{"formula": "LaMn2SiN", "sg": "Cmcm", "xc": "DFT (r2SCAN)", "shear modulus [GPa]": 73, "Young's modulus [GPa]": 176}
{"formula": "CsIr2B2", "sg": "Fddd", "xc": "r2SCAN+rVV10", "shear modulus [GPa]": 59, "Young's modulus [GPa]": 156}
{"formula": "In3AlO6", "sg": "R-3", "xc": "DFT (r2SCAN)", "shear modulus [GPa]": 78, "Young's modulus [GPa]": 205}
{"formula": "Ba2Sc5Al3O2", "sg": "I4/mmm", "xc": "DFT-PBEsol", "shear modulus [GPa]": 31, "Young's modulus [GPa]": 74}
{"formula": "Cu3ZnRuIr3Te16", "sg": "R-3", "xc": "r2SCAN+rVV10", "shear modulus [GPa]": 42, "Young's modulus [GPa]": 109}
{"formula": "La2IrSi3", "sg": "Fmmm", "xc": "r2SCAN+rVV10", "shear modulus [GPa]": 62, "Young's modulus [GPa]": 156}
{"formula": "Mn2SnO6", "sg": "P-31m", "xc": "r2SCAN+rVV10", "shear modulus [GPa]": 125, "Young's modulus [GPa]": 319}
{"formula": "Fe3Pt5Si", "sg": "P4/mmm", "xc": "DFT (r2SCAN)", "shear modulus [GPa]": 90, "Young's modulus [GPa]": 237}
{"formula": "Ba2NiO3", "sg": "Immm", "xc": "DFT (r2SCAN)", "shear modulus [GPa]": 47, "Young's modulus [GPa]": 122}
{"formula": "ZnAlPSe", "sg": "Pmn2_1", "xc": "DFT (r2SCAN)", "shear modulus [GPa]": 40, "Young's modulus [GPa]": 101}
{"formula": "LaI2Cl", "sg": "I4/m", "xc": "DFT (r2SCAN)", "shear modulus [GPa]": 11, "Young's modulus [GPa]": 29}
{"formula": "Y2PdAu", "sg": "Fm-3m", "xc": "DFT (r2SCAN)", "shear modulus [GPa]": 31, "Young's modulus [GPa]": 83}
{"formula": "Hf2TaC3", "sg": "Immm", "xc": "DFT (r2SCAN)", "shear modulus [GPa]": 218, "Young's modulus [GPa]": 518}
{"formula": "KBiO3", "sg": "R-3", "xc": "DFT (r2SCAN)", "shear modulus [GPa]": 27, "Young's modulus [GPa]": 70}
{"formula": "ordered Rb0.5Li0.5YGeS3", "sg": "P2_1/m", "xc": "r2SCAN+rVV10", "shear modulus [GPa]": 15, "Young's modulus [GPa]": 38}
{"formula": "Cu6PtO8", "sg": "Immm", "xc": "DFT (r2SCAN)", "shear modulus [GPa]": 32, "Young's modulus [GPa]": 88}